Computed values

With r²SCAN, we obtain for the (101) surface of Sn6As4OS [Pm] a γ_surf of 0.30 J/m2.
With r²SCAN, we obtain for monoclinic Tm2YSiO5N [Cc, #9] a ΔH_f of -3.39 eV per atom.
Calculations on Bi2MgO6 [Pbcn] with HSE06 yield a calculated direct band gap of 1.21 eV. When Bi2MgO6 (P42/mnm) is measured, the optical gap is 1.8 eV (diffuse reflectance).
Calculations on Cs2CaI4 [I4/mmm] with r²SCAN yield a calculated density of 3.73 g/cm3, an E_hull (compound itself excluded from the hull) of 16 meV/atom and a cohesive energy E_c of 3.04 eV per atom.
Calculations on monoclinic Ta-Ru-Sn compound Ta5Ru6Sn [P2/m, #10] with r²SCAN yield a volume per atom of 15.8 Å3/atom.
Calculations on orthorhombic In2O3 (indium sesquioxide) [Pbcn, #60] with r²SCAN yield a calculated density of 7.47 g/cm3, an E_hull (compound itself excluded from the hull) of 39 meV/atom and a cohesive energy E_c of 4.48 eV per atom. In the lab, In2O3 (Ia-3) shows a cohesive energy of 4.49 eV per atom. In the lab, In2O3 (cubic, Ia-3) shows a density of 7.117 g/cm³.
Calculations on perovskite-type CdVO3 with r²SCAN+U yield a ΔH_f of -2.02 eV per atom.
With HSE06, we obtain for tetragonal Li2AgAsS4 [I-4, #82] a calculated direct band gap of 2.64 eV and a calculated band gap including spin-orbit coupling of 2.64 eV.
With r²SCAN, we obtain for orthorhombic Sc-Co-Ga compound ScCoGa [Pnma, #62] a magnetic moment of 0.00 μ_B/atom.
Calculations on Ca2Pd2Ge3 [Cmcm] with r²SCAN yield a volume per atom of 19.6 Å3/atom.
With r²SCAN, we obtain for orthorhombic zinc indium oxide (Zn29In2O32) [Amm2, #38] a calculated density of 5.97 g/cm3, an E_hull (compound itself excluded from the hull) of 86 meV/atom and a cohesive energy E_c of 3.76 eV per atom.
Calculations on Co3PtC [Pm-3m] with r²SCAN yield a modulus of elasticity in shear of 106 GPa and a Young's modulus of elasticity of 275 GPa.
With r²SCAN, we obtain for beta-V3S a magnetic moment of 0.00 μ_B/atom.
Calculations on monoclinic LaGdSiO5 [P21/c, #14] with r²SCAN+U ΔSCF, scaled to measurement yield a position of the lowest-energy 4f-5d absorption band of trivalent cerium of 3.68 eV and an emission energy E_em of the 5d → 4f transition of Ce³⁺ of 3.05 eV.
Calculations on orthorhombic Rh-Bi compound Rh2Bi [Pnma, #62] with r²SCAN+rVV10 yield a calculated density of 13.47 g/cm3, an E_hull (compound itself excluded from the hull) of 149 meV/atom, a cohesive energy E_c of 4.68 eV per atom and a density of states at the Fermi energy of 0.72 per eV per atom.
Calculations on orthorhombic lutetium plutonium oxide (LuPuO4) [Fddd, #70] with r²SCAN yield a calculated density of 10.93 g/cm3, an E_hull (compound itself excluded from the hull) of 14 meV/atom and a cohesive energy E_c of 6.62 eV per atom.